Computed values

When a Zn atom (with a share of the trapped electrons; neighbours O at 1.99, 2.03 and 2.13 Å; nearest metal Zn at 2.67 Å; 1.44 Å from the defect) at an O vacancy (charge 0; the missing O was bonded to 4 Zn; nearest metals Zn at 1.4 Å, Zn at 1.6 Å, Zn at 1.7 Å, Zn at 2.3 Å and Zn at 3.1 Å) in amorphous indium-zinc oxide (1:2 In:Zn) is calculated with r2SCAN ΔSCF (remark: not checked against measurements; a learned potential made the glass), the E_B(Zn 2p) − ⟨E_B(Zn 2p, defect-free film)⟩ is 0.12 eV.
We ran r2SCAN ΔSCF on a random atom in amorphous InGaZnO_x (In/Ga/Zn molar ratio 10/1/1) (pristine structure) (remark: not checked against measurements; a learned potential made the glass) and found that its XPS binding-energy shift of Zn 2p from the zinc average in the defect-free film (highest value among 14 sites) is 0.42 eV, its 1σ spread of the Zn 2p core-level binding-energy shift over 14 sites is 0.27 eV, its mean Zn 2p core-level binding-energy shift over the 8 sites bonded to 4 O (relative to the Zn mean in the defect-free film) is 0.01 eV and its mean Zn 2p core-level binding-energy shift over the 6 sites bonded to 5 O (relative to the Zn mean in the defect-free film) is -0.13 eV.
When the Al-vacancy pair (Al(Zn)–V(S)) in zincblende ZnS (charge -1, atom: Zn with 3 S at 2.44 to 2.95 Å and 1 Al at 2.49 Å, 1.7 Å from the defect) is calculated with r2SCAN ΔSCF (remark: such values missed their lab check, which had only other elements), the Zn 2p core-electron binding energy shift (ΔCEBE) relative to the pristine lattice is -0.72 eV, the initial-state Zn 2p binding-energy shift with respect to the pristine crystal is -0.51 eV and the screening contribution to the Zn 2p binding-energy shift with respect to the pristine crystal is -0.21 eV.
We ran HSE06 ΔSCF on r2SCAN geometries on a Zn atom (with a share of the trapped electrons; neighbours O at 1.98, 2.06 and 2.22 Å; nearest metal Ga at 2.49 Å; 3.62 Å from the defect) at an O vacancy holding one H (charge -1; as H on metal; the missing O was bonded to 2 Ga and 1 Zn; nearest metals Ga at 1.7 Å, Zn at 2.0 Å, Ga at 2.5 Å, Zn at 3.0 Å and Ga at 3.1 Å) in amorphous Ga-Zn oxide (Ga:Zn = 2:1) (remark: not checked against measurements; a learned potential made the glass; metals trap two of the electrons; without the cell's charged background, about 0.2 eV higher per unit of positive charge) and found that its E_B(Zn 2p) − ⟨E_B(Zn 2p, defect-free film)⟩ is -0.02 eV.
We ran HSE06 ΔSCF on r2SCAN geometries on the nearest metal to an H on metal at interstitial H (charge -1) in amorphous InGaZnO_x (In/Ga/Zn molar ratio 1/1/2) (remark: not checked against measurements; a learned potential made the glass; without the cell's charged background, about 0.2 eV higher per unit of positive charge; some sites include a lasting rearrangement of the glass; most sites probably have a lower form) and found that its minimum Zn 2p core-level shift (CLS) across 22 Zn sites, referenced to the mean Zn binding energy in the defect-free film is -0.59 eV, its Zn 2p binding energy minus its mean over Zn atoms in the defect-free film, highest of 22 sites where the atom in question is Zn is 0.73 eV, its site-averaged zinc 2p core-electron binding energy shift (ΔCEBE) for the 16 sites bonded to 3 oxygen and 1 hydrogen atoms, relative to the zinc mean in the defect-free film is -0.02 eV and its site-averaged zinc 2p core-electron binding energy shift (ΔCEBE) for the 5 sites bonded to 4 oxygen and 1 hydrogen atoms, relative to the zinc mean in the defect-free film is -0.16 eV.
We ran LAK ΔSCF on r2SCAN geometries on a Zn atom (neighbours O at 1.95, 1.99, 2.13 and 2.28 Å; H at 1.69 Å; nearest metal Ga at 2.79 Å; 1.69 Å from the defect) at interstitial H (charge -1; as H on metal; nearest metals Zn at 1.7 Å, Ga at 1.9 Å, Zn at 2.4 Å, Ga at 2.5 Å and In at 3.4 Å) in amorphous In-Ga-Zn oxide (In:Ga:Zn = 1:2:1) (remark: not checked against measurements; a learned potential made the glass; usually not the lowest form at this charge; without the cell's charged background, about 0.2 eV higher per unit of positive charge) and found that its E_B(Zn 2p) − ⟨E_B(Zn 2p, defect-free film)⟩ is -0.04 eV.
We ran LAK ΔSCF on r2SCAN geometries on a Zn atom (neighbours O at 1.86, 1.93, 2.15 and 2.16 Å; nearest metal Zn at 2.81 Å; 3.08 Å from the defect) at interstitial H (charge +1; as a hydroxyl; nearest metals Zn at 2.4 Å, Ga at 2.4 Å, Zn at 2.5 Å, Zn at 2.7 Å and Ga at 2.9 Å) in amorphous gallium-zinc oxide (1:2 Ga:Zn) (remark: not checked against measurements; a learned potential made the glass; without the cell's charged background, about 0.2 eV higher per unit of positive charge) and found that its E_B(Zn 2p) − ⟨E_B(Zn 2p, defect-free film)⟩ is 0.29 eV.
When a Zn atom (with a share of the trapped electrons; neighbours O at 2.01, 2.08 and 2.25 Å; nearest metal Zn at 2.52 Å; 2.78 Å from the defect) at interstitial H (charge -1; as a hydroxyl; nearest metals Zn at 2.5 Å, Zn at 2.5 Å, Zn at 2.8 Å, Zn at 2.9 Å and Ga at 3.0 Å) in amorphous gallium-zinc oxide (1:5 Ga:Zn) is calculated with r2SCAN ΔSCF (remark: not checked against measurements; a learned potential made the glass; metals trap two of the electrons, and in HSE06 such forms are almost never as stable as charge +1; includes a lasting rearrangement of the glass; without the cell's charged background, about 0.2 eV higher per unit of positive charge), the E_B(Zn 2p) − ⟨E_B(Zn 2p, defect-free film)⟩ is 0.62 eV.
When a Zn atom (with a share of the trapped electrons; neighbours O at 1.93, 1.95 and 2.40 Å; nearest metal Ga at 2.42 Å; 1.56 Å from the defect) at an O vacancy with one H 2.0 Å away (charge -1; as H on metal; the missing O was bonded to 1 In, 1 Ga and 1 Zn; the metals nearest to the vacant site are Zn at 1.6 Å, Ga at 1.7 Å, In at 2.3 Å, Zn at 3.4 Å and In at 3.4 Å) in amorphous InGaZnO_x (In/Ga/Zn molar ratio 5/1/6) is calculated with HSE06 ΔSCF on r2SCAN geometries (remark: not checked against measurements; a learned potential made the glass; it may ionize in a larger cell; metals trap two of the electrons, and in HSE06 such forms are almost never as stable as charge +1; without the cell's charged background, about 0.2 eV higher per unit of positive charge), the E_B(Zn 2p) − ⟨E_B(Zn 2p, defect-free film)⟩ is -0.30 eV.
When a Zn atom (neighbours O at 1.86, 1.88 and 1.89 Å; nearest metal Zn at 2.98 Å; 2.13 Å from the defect) at an O vacancy (charge +2; the missing O was bonded to 4 Zn; nearest metals Zn at 1.8 Å, Zn at 2.1 Å, Zn at 2.4 Å, Zn at 2.5 Å and Ga at 3.0 Å) in amorphous gallium-zinc oxide (1:1 Ga:Zn) is calculated with HSE06 ΔSCF on r2SCAN geometries (remark: not checked against measurements; a learned potential made the glass; without the cell's charged background, about 0.2 eV higher per unit of positive charge), the E_B(Zn 2p) − ⟨E_B(Zn 2p, defect-free film)⟩ is 0.41 eV.
When a Zn atom (with a share of the trapped electrons; neighbours O at 1.92, 2.03 and 2.11 Å; nearest metal In at 2.49 Å; 4.28 Å from the defect) at interstitial H (charge -1; as a hydroxyl; nearest metals In at 2.3 Å, In at 2.5 Å, Zn at 2.5 Å, Zn at 2.6 Å and Zn at 2.7 Å) in amorphous In-Ga-Zn oxide (In:Ga:Zn = 2:1:3) is calculated with LAK ΔSCF on r2SCAN geometries (remark: not checked against measurements; a learned potential made the glass; metals trap two of the electrons, and in HSE06 such forms are almost never as stable as charge +1; without the cell's charged background, about 0.2 eV higher per unit of positive charge), the E_B(Zn 2p) − ⟨E_B(Zn 2p, defect-free film)⟩ is -0.12 eV.
We ran LAK ΔSCF on r2SCAN geometries on the nearest metal to an H on metal at an O vacancy holding one H (charge +1) in amorphous InGaZnO₄ quenched at 3 K/ps (remark: not checked against measurements; a learned potential made the glass; without the cell's charged background, about 0.2 eV higher per unit of positive charge; some sites include a lasting rearrangement of the glass) and found that its site-averaged Zn 2p CLS (9 Zn sites, site BE minus mean Zn BE in the defect-free film) is 0.28 eV, its minimum Zn 2p core-level shift (CLS) across 9 Zn sites, referenced to the mean Zn binding energy in the defect-free film is -0.12 eV and its Zn 2p binding energy minus its mean over Zn atoms in the defect-free film, highest of 9 sites where the atom in question is Zn is 0.73 eV.